First-principles data

Crystal  Space group  Case  Theory  Remark  Result
MgGa2SiAs4  I-42m, #121  calculated at 600 K  DFT (r2SCAN)  -  lattice thermal conductivity (a) 9.6 W/(m K); lattice thermal conductivity (b) 9.6 W/(m K); lattice thermal conductivity (c) 9.3 W/(m K)
TlErS2  R-3m, #166  -  r²SCAN and r²SCAN+rVV10  -  highest polar longitudinal frequency 294 cm-1
orthorhombic CaZrO3  -  -  DFT (r2SCAN)  -  rms displacement at 298 K (O, a) 0.083 Å; rms displacement at 298 K (O, b) 0.089 Å; rms displacement at 298 K (O, c) 0.083 Å
Y2NiPtO6  P21/c, #14  -  r²SCAN+U and HSE06  -  strongest infrared line 481 cm-1; strongest infrared line's intensity 895 km/mol; total infrared intensity 6793 km/mol; highest polar longitudinal frequency 686 cm-1
K(NH3)2NH2  C2221, #20  hole-type charge carriers  HSE06 + spin-orbit coupling  -  highest power factor over relaxation time (300 K) 14 ×10¹⁰ W/(m K² s); highest power factor over relaxation time (600 K) 16 ×10¹⁰ W/(m K² s); highest power factor over relaxation time (900 K) 15 ×10¹⁰ W/(m K² s)
CaCrF5  C2/c, #15  -  r²SCAN+U  -  rms displacement at 298 K (Ca, a) 0.080 Å; rms displacement at 298 K (Ca, b) 0.086 Å; rms displacement at 298 K (Ca, c) 0.088 Å; rms displacement at 298 K (Cr, a) 0.074 Å; rms displacement at 298 K (Cr, b) 0.076 Å; rms displacement at 298 K (Cr, c) 0.071 Å
BaLa2WO7  P21/c  at 300 K  DFT (r2SCAN)  -  cubic forces at classical thermal displacements percent of harmonic 16; four phonon percent of heat carrying phonons scattering 4; tunnelling percent of conductivity 20
Na3MgHP2O8  P-1  -  DFT (r2SCAN)  has imaginary modes; without LO-TO splitting  highest zone-center phonon 1567 cm⁻¹
InCrF6  R-3  -  r²SCAN+U and HSE06  -  electronic permittivity 2.33; ionic permittivity 3.04; refractive index 1.53; birefringence 0.019; reflectance below the gap 0.043; electronic polarisability 7.67 Å³ per formula unit
W3MoSe4S4  P-6m2, #187  -  r²SCAN+rVV10  -  calculated least direct gap with spin-orbit coupling 0.74 eV
SiTe2  I-42d, #122  conduction electrons  HSE06 + spin-orbit coupling  -  highest power factor over relaxation time (300 K) 5.7 ×10¹⁰ W/(m K² s); highest power factor over relaxation time (600 K) 15 ×10¹⁰ W/(m K² s); highest power factor over relaxation time (900 K) 26 ×10¹⁰ W/(m K² s)
MgMnF4  C2/c, #15  -  r²SCAN+U  without LO-TO splitting  highest zone-center phonon 489 cm⁻¹